DFT results

With PBE0-D3(BJ)/SMD//B3LYP-D4, we obtain for the oxidation of the Ge–Si bond in the SiGe cluster model Ge(SiH3)(OH)2-SiH3 by H2O2 in aqueous solution (multistep oxidation in 1 M etchant with 6 extra explicit solvent waters) (remark: this method missed its lab check; in ωB97M-V/SMD it lies below a neighboring minimum, so is no barrier from that side) a ΔG(separated reactants → TS1) for Si-O formation with 2 H transfers at 25 °C of 67.9 kJ mol⁻¹ and a Gibbs free energy change from the isolated reactants to the second transition state (hydrogen transfer) at 25 °C of 73.5 kJ mol⁻¹.
With ωB97M-V/SMD//B3LYP-D4, we obtain for water attack on cluster-modeled InP (In(OH)2(H2O)-PH2) with In-P bond rupture in aqueous solution (1 M etchant, no further explicit water, hydrolysis) (remark: this method missed its lab check; includes the metal's uptake of water; the metal may hold too few waters) a Gibbs energy of the first transition state relative to the separated reactants, 2 H transfers, 25 °C of 109.8 kJ mol⁻¹, a ΔG(separated reactants → intermediate) at 25 °C (bond intact, no new groups on the metal other than aqua ligands) of 40.4 kJ mol⁻¹ and a ΔG_TS2 relative to the free reactants (In-P breaking, T = 25 °C) of 49.5 kJ mol⁻¹.